Calculated properties

| crystal | symmetry | system | functional | remark | result |
|---|---|---|---|---|---|
| Al3N2As | Cmc21, No. 36 | under biaxial strain of +1.5% in the (001) plane | GLLB-SC | - | hole effective mass mh* harmonically averaged over directions 1.085 mₑ |
| AuInGeSe4 | I-4, No. 82 | - | r²SCAN | - | hole effective mass mh* harmonically averaged over directions 0.507 mₑ |
| C3H3N7O3 | P-1 | -1.6% biaxial strain in the (100) plane | rVV10 | doubtful | hole effective mass mh* harmonically averaged over directions 3.511 mₑ |
| Rb2PbBr4 | C2/m | - | mTASK | - | hole effective mass mh* harmonically averaged over directions 1.635 mₑ |
| C2N2Te3 | Pnma, No. 62 | - | r2SCAN+D3(BJ) | doubtful | hole effective mass mh* harmonically averaged over directions 0.853 mₑ |
| B2PAs | R3m, No. 160 | under biaxial strain of +1.2% in the (10-10) plane | r2SCAN-L | - | hole effective mass mh* harmonically averaged over directions 0.261 mₑ; strain energy 4.113 meV/atom; direction-averaged in-plane stress σip (positive for tension) 4.439 GPa |
| ZrPtS4 (zirconium platinum sulfide) | P2/m, No. 10 | [001] axis strained uniaxially by +1% | r2SCAN+D3(BJ) | doubtful | hole effective mass mh* harmonically averaged over directions 0.676 mₑ |
| W2Mo2Se3Te5 | P3m1, No. 156 | under biaxial strain of -3% in the (0001) plane | rev-vdW-DF2 | - | hole effective mass mh* harmonically averaged over directions 0.609 mₑ; strain energy 24.91 meV/atom; direction-averaged in-plane stress σip (positive for tension) -5.901 GPa |
| C2H10N2O5 | P21212 | - | r2SCAN+D3(BJ) | doubtful | hole effective mass mh* harmonically averaged over directions 4.630 mₑ |
| C4H6O2 | Fdd2 | - | HSE06+D3 | doubtful | hole effective mass mh* harmonically averaged over directions 4.789 mₑ |
| KSrGeO3F | P-6m2, No. 187 | - | GGA-PBEsol | doubtful | hole effective mass mh* harmonically averaged over directions 1.498 mₑ |
| Hf2CN4 | P-3m1, No. 164 | (0001) in-plane biaxial strain of +3%, no out-of-plane cell relaxation | r²SCAN | - | hole effective mass mh* harmonically averaged over directions 1.065 mₑ; strain energy 25.57 meV/atom; direction-averaged in-plane stress σip (positive for tension) 10.34 GPa |
| SrNiBr6 | R-3 | - | r²SCAN | doubtful | hole effective mass mh* harmonically averaged over directions 2.329 mₑ |
| C8H18N2S4 | C2/m | - | mBEEF | - | hole effective mass mh* harmonically averaged over directions 2.908 mₑ |
| MgAlInHfO6 | R3 | - | MVS | doubtful | hole effective mass mh* harmonically averaged over directions 3.038 mₑ |
| CSe2 | P42/mnm | +1.5% shear strain between [110] and [001] | r2SCAN+D3(BJ) | doubtful | hole effective mass mh* harmonically averaged over directions 1.186 mₑ |